Computed values

At the HISS level, Na2NiPd2 in C2/m shows a magnetic moment per atom of 0.2 μB per atom.